First-principles data

Task: estimate the PBE result for Ge2SSe (R-3m).
Answer: ΔE_f -0.22 eV/atom

Q: What does PBE+D3(BJ) give for Rb2CdSe2O6 (R-3m) (remark: doubtful: it includes the strain energy of another functional's geometry)?
A: The ΔE_f is -1.30 eV/atom.